DFT results

Task: estimate the r2SCAN+rVV10 result for AgTaF₆ (102) on KLaTe₂ (112̄0).
Answer: work of separation W_sep 1.05 J m-2, minimum atom–atom distance between film and substrate 2.41 Å and interface dipole (ID) 1.10 eV

Task: estimate the r2SCAN+rVV10 result for cubic NbN (100) on Te (101̄0) (remark: this method failed a lab check: work of separation).
Answer: work of separation W_sep 1.52 J m-2

Task: estimate the r2SCAN+rVV10 result for Sc₂C (0001) on Ti (0001).
Answer: work of separation W_sep 3.26 J m-2, minimum atom–atom distance between film and substrate 2.93 Å and contact potential difference Φ(Sc₂C) − Φ(Ti) -0.46 eV

Q: What does r2SCAN+rVV10 give for Sr₃P₂O₈ (0001) on Al₄CO₄ (110)?
A: The work of separation W_sep is 1.05 J m-2, the minimum atom–atom distance between film and substrate is 1.87 Å and the interface dipole (ID) is -4.91 eV.